Calculations on CrCsF3 [I4/mcm, tetragonal] with r²SCAN+U yield an E(VB) − E(VB−1) in the spin channel of the valence-band maximum of 0.07 eV. Calculations on Fe2AgCsI8 [P-3, trigonal] with r²SCAN+U+rVV10 yield an E(VB) − E(VB−1) in the spin channel of the valence-band maximum of 0.02 eV.